Task: estimate the LAK result for AuLaSb2 (P4/nmm) (after r2SCAN structural relaxation) (remark: without dispersion, so weakly bound layers or chains may lie too far apart).
Answer: mean Fermi velocity vF 10.7 ×10⁵ m/s

Task: estimate the r²SCAN + spin-orbit coupling result for CaRh6As4 (P-6m2) (r2SCAN structure).
Answer: mean Fermi velocity vF 3.40 ×10⁵ m/s

Q: What does DFT-PBEsol give for Hf2Ni2Sn (P42/mnm) (r2SCAN structure)?
A: The mean Fermi velocity vF is 3.17 ×10⁵ m/s.

Q: What does LAK give for Zr2InN (P63/mmc) (r2SCAN structure)?
A: The mean Fermi velocity vF is 5.30 ×10⁵ m/s.

Task: estimate the DFT-PBEsol result for 211 MAX phase AlCTi2 (after r2SCAN structural relaxation).
Answer: mean Fermi velocity vF 4.91 ×10⁵ m/s

Task: estimate the r²SCAN + spin-orbit coupling result for CsCl-type RuSi (Pm-3m) (after r2SCAN structural relaxation).
Answer: mean Fermi velocity vF 11.6 ×10⁵ m/s

Task: estimate the DFT-PBEsol result for Pt5P2 (C2/c) (r2SCAN structure, axes b < c < a).
Answer: mean Fermi velocity vF 4.30 ×10⁵ m/s

Q: What does LAK give for Ge2NiY (Cmcm) (geometry optimized at the r²SCAN level, axis convention a < c < b)?
A: The mean Fermi velocity vF is 6.52 ×10⁵ m/s.

Task: estimate the DFT-PBEsol result for Al3LuNi2 (P6/mmm) (after r2SCAN structural relaxation).
Answer: mean Fermi velocity vF 5.63 ×10⁵ m/s

Task: estimate the DFT-r2SCAN result for PtSiZr (Pnma) (DFT-r2SCAN optimised structure, b0 < a0 < c0).
Answer: mean Fermi velocity vF 3.41 ×10⁵ m/s

Q: What does DFT-HSE06 give for D022 Al3Nb (after r2SCAN structural relaxation)?
A: The mean Fermi velocity vF is 5.29 ×10⁵ m/s.

Q: What does r²SCAN + spin-orbit coupling give for AgLi2Pb (F-43m) (after r2SCAN structural relaxation)?
A: The mean Fermi velocity vF is 9.35 ×10⁵ m/s.

Task: estimate the DFT-PBEsol result for Heusler Rh2CuSn (Fm-3m) (r2SCAN structure).
Answer: mean Fermi velocity vF 6.80 ×10⁵ m/s

Q: What does r²SCAN + spin-orbit coupling give for Y2Rh3Ge (R-3m) (r2SCAN structure)?
A: The mean Fermi velocity vF is 5.16 ×10⁵ m/s.

Task: estimate the DFT-HSE06 result for Au2SnY2 (P42/mnm) (after r2SCAN structural relaxation).
Answer: mean Fermi velocity vF 6.65 ×10⁵ m/s

Q: What does r²SCAN + spin-orbit coupling give for ScNi4Sn (F-43m) (r2SCAN structure)?
A: The mean Fermi velocity vF is 2.74 ×10⁵ m/s.

Task: estimate the DFT-PBEsol result for LiGe (I41/amd) (r2SCAN structure).
Answer: mean Fermi velocity vF 8.54 ×10⁵ m/s

Q: What does LAK give for Rb3Cu8Se6 (C2/m) (r2SCAN structure, axes b < c < a)?
A: The mean Fermi velocity vF is 2.43 ×10⁵ m/s.

Task: estimate the r²SCAN + spin-orbit coupling result for SSb3Zr5 (P63/mcm) (after r2SCAN structural relaxation).
Answer: mean Fermi velocity vF 3.80 ×10⁵ m/s

Q: What does DFT-r2SCAN give for Ir3Li (Imm2) (geometry optimized at the r²SCAN level, axis convention a < c < b)?
A: The mean Fermi velocity vF is 6.14 ×10⁵ m/s.

Q: What does DFT-PBEsol give for Cu2Se2Tl (I4/mmm) (after r2SCAN structural relaxation)?
A: The mean Fermi velocity vF is 4.38 ×10⁵ m/s.

Task: estimate the LAK result for B2CLuNi2 (I4/mmm) (after r2SCAN structural relaxation).
Answer: mean Fermi velocity vF 4.55 ×10⁵ m/s

Q: What does r²SCAN + spin-orbit coupling give for Ag16Ca6N (Im-3m) (after r2SCAN structural relaxation)?
A: The mean Fermi velocity vF is 5.52 ×10⁵ m/s.

Q: What does DFT-r2SCAN give for AsF6Hg2 (C2/m) (geometry optimized at the r²SCAN level, axis convention a < c < b) (remark: without dispersion, so weakly bound layers or chains may lie too far apart)?
A: The mean Fermi velocity vF is 12.9 ×10⁵ m/s.

Task: estimate the r²SCAN + spin-orbit coupling result for Au4Zr (Pnma) (DFT-r2SCAN optimised structure, b0 < a0 < c0).
Answer: mean Fermi velocity vF 5.37 ×10⁵ m/s

Q: What does DFT-PBEsol give for NbPt3 (Pmmn) (geometry optimized at the r²SCAN level, axis convention a < c < b)?
A: The mean Fermi velocity vF is 3.93 ×10⁵ m/s.

Q: What does DFT-PBEsol give for Ga2Li3 (R-3m) (after r2SCAN structural relaxation)?
A: The mean Fermi velocity vF is 9.87 ×10⁵ m/s.

Task: estimate the DFT-HSE06 result for CaNi4Sn2 (I4/mcm) (after r2SCAN structural relaxation).
Answer: mean Fermi velocity vF 5.76 ×10⁵ m/s

Q: What does DFT-HSE06 give for BSi2Ti6 (P-62m) (after r2SCAN structural relaxation)?
A: The mean Fermi velocity vF is 4.18 ×10⁵ m/s.

Task: estimate the DFT-PBEsol result for AlSb3Zr5 (P63/mcm) (after r2SCAN structural relaxation).
Answer: mean Fermi velocity vF 3.07 ×10⁵ m/s

Task: estimate the LAK result for PtSnY (Pnma) (DFT-r2SCAN optimised structure, b0 < a0 < c0).
Answer: mean Fermi velocity vF 5.94 ×10⁵ m/s

Task: estimate the DFT-HSE06 result for SrPt5 (P6/mmm) (r2SCAN structure).
Answer: mean Fermi velocity vF 7.22 ×10⁵ m/s